Calculated properties

Compound & Symmetry & Theory & Result \\
\hline
CaLaFeMoO$_{6}$ & Pc, no. 7 & r²SCAN+U & lowest optical vibration 92 cm⁻¹ \\
Sr$_{2}$Ga & Pnma, no. 62 & r²SCAN+rVV10 & net moment 0.0 μB per atom \\